Calculated properties

crystal & case & functional & remark & result \\
\hline
oxygen vacancy near the a-HfO$_{2}$/a-SiO$_{2}$ interface & 0.6 Å into the amorphous HfO2 from interface 2, total charge 0, reaction: the O vacancy + H2 → 2 H on its cations & r²SCAN & one path at one site in one model; not checked against measurements & E$_{a}$ (forward) 0.37 eV; barrier height for the reverse reaction 2.08 eV; reaction energy ΔE$_{r}$ (E$_{FS}$ − E$_{IS}$) -1.71 eV \\
As dangling bond (backed by one Al, one Ga and one In) near the interface of Al$_{2}$O$_{3}$ on As-terminated In$_{0.5}$Ga$_{0.5}$As(001) & 1.0 Å into the In0.5Ga0.5As from interface 2, the lower As-terminated (001) face of In0.5Ga0.5As against Al2O3, total charge 0, reaction: As-H + NH3 → As-NH2 + H2 & r2SCAN+rVV10 & one path at one site in one model; not checked against measurements & E$_{a}$ (forward) 2.30 eV; barrier height for the reverse reaction 0.92 eV; reaction energy ΔE$_{r}$ (E$_{FS}$ − E$_{IS}$) 1.37 eV \\
Si₂Ge≡Ge• centre near the SiO$_{2}$/relaxed Si$_{0.5}$Ge$_{0.5}$(001) interface & 0.5 Å into the Si0.5Ge0.5 from interface 2, total charge 0, reaction: Ge• + HF → Ge-F + H & r2SCAN+rVV10 & one path at one site in one model; the released atom ends up bonded, not free; not checked against measurements & E$_{a}$ (forward) 1.08 eV; barrier height for the reverse reaction 1.21 eV; reaction energy ΔE$_{r}$ (E$_{FS}$ − E$_{IS}$) -0.12 eV \\
Ge DB (Ge_2Si back-bonded) near SiO$_{2}$/relaxed Si$_{0.25}$Ge$_{0.75}$(001) & 0.5 Å into the Si0.25Ge0.75 from interface 2, total charge 0, reaction: Ge• + HCl → Ge-Cl + H & RPBE & one path at one site in one model; a route with other bond changes is lower; not checked against measurements & E$_{a}$ (forward) 1.39 eV; barrier height for the reverse reaction 0.00 eV \\
Si-O• centre near the interface of SiO$_{2}$ on Si(001), model 3 & 5.3 Å into the amorphous SiO2 from interface 1, total charge 0, reaction: O-H → bare O + H on a nearby anion & RPBE & one path at one site in one model; not checked against measurements & E$_{a}$ (forward) 2.68 eV; barrier height for the reverse reaction 0.38 eV; reaction energy ΔE$_{r}$ (E$_{FS}$ − E$_{IS}$) 2.30 eV \\
Ga dangling bond back-bonded to three N atoms near the interface of SiO$_{2}$ on the polar faces of GaN & 0.7 Å into the GaN from interface 1, the Ga face, (0001), of GaN against SiO2, total charge 0, reaction: Ga-Cl + H2O → Ga-OH + HCl & HISS & one path at one site in one model; not checked against measurements & E$_{a}$ (forward) 2.02 eV; barrier height for the reverse reaction 0.33 eV; reaction energy ΔE$_{r}$ (E$_{FS}$ − E$_{IS}$) 1.69 eV \\
Si DB with two Si and one O nearest neighbours near the interface of Si(001)/SiO$_{2}$/HfO$_{2}$:Al & 0.4 Å into the Si from interface 4, the lower (001) face of Si against SiO2, total charge 0, reaction: Si• + H2 → Si-H + H & r²SCAN & one path at one site in one model; the released atom ends up bonded, not free; an end point may not be fully relaxed; more than one step, with one saddle converged; the path dips below its start; the reactants have a lower arrangement; the same calculation in HSE06 missed its lab check & E$_{a}$ (forward) 0.76 eV \\
threefold-coordinated Si atom bonded to two Si and one O, close to the Al$_{2}$O$_{3}$/Si(001) interface & 0.6 Å into the Si from interface 2, the lower (001) face of Si against Al2O3, total charge 0, reaction: Si-H + HF → Si-F + H2 & r²SCAN & one path at one site in one model; not checked against measurements & E$_{a}$ (forward) 0.46 eV; barrier height for the reverse reaction 1.65 eV; reaction energy ΔE$_{r}$ (E$_{FS}$ − E$_{IS}$) -1.18 eV \\